- Gd$_{2}$O$_{2}$(CO$_{3}$) (space group Ama2, no. 40): DFT (r2SCAN) electron density of states mass 4.2 m_e, effective density of conduction states at 300 K 2.1e+20 per cm³, distance to the next conduction band of its spin 0.00 eV, hole mass 2.9 m_e, hole density of states mass 7.6 m_e, effective density of valence states at 300 K 5.2e+20 per cm³
- SrAgSn$_{3}$ (space group I4mm, no. 107): DFT (r2SCAN) formation energy -0.33 eV per atom
- ScZn$_{2}$Al (space group P4/mmm, no. 123): DFT (r2SCAN) reflectance (450 nm) 49 %, reflectance (550 nm) 54 %, reflectance (633 nm) 53 %, reflectance (650 nm) 53 %
- Cs$_{4}$PuCl$_{6}$ (space group Cmce, no. 64): r2SCAN+U calculated least direct gap 0.56 eV, calculated band gap with spin-orbit coupling 0.23 eV